Computed values

| Formula | Symmetry | Case | observed | Functional | Remark | Result |
|---|---|---|---|---|---|---|
| VTi2C3 | Immm, no. 71 | (001) surface plane, 18.0 Å thick layer | - | DFT (PBEsol) | - | mean distance to the nearest neighbour 2.076 Å; distance between the film's outermost nuclei 16.33 Å; shortest distance between two atoms 2.002 Å |
| Ru6YLaSi4 | P6/mmm, no. 191 | - | - | DFT (PBEsol) | - | density of states within about 0.4 eV of the Fermi level 0.830 states/eV per atom |
| rock-salt indium(III) arsenide | - | (001) surface plane, 16.9 Å thick layer | InAs (F-43m): surface energy 0.43 J/m² (single crystal, (110) face, indentation) | PW91 | doubtful | surface energy 0.38 J/m² |
| boron nitride | F-43m, no. 216 | (110) surface plane, 6.4 Å thick layer | - | DFT (PBE) | - | ionization potential 6.54 eV |
| WMoN2 | P3m1 | - | - | DFT (LDA) | - | lowest optical phonon at the zone centre (negative if imaginary) 91.43 cm⁻¹ |
| Co2Fe | - | (001)-oriented slab, t_film ≈ 8 Å, surface ∥ parent {0001}_hex, Ru replacing the outermost Fe | - | DFT (r2SCAN) | - | work function 5.19 eV |
| hcp ruthenium metal | - | Co at a substitutional site, 2.78% Co doping | - | DFT (PBE) | doubtful | net spin moment of the cell 0.799 μB; largest spin moment on one atom 0.825 μB |
| Al3Cu2Ru | Pmma, no. 51 | - | - | WC | - | density of states within about 0.4 eV of the Fermi level 0.306 states/eV per atom |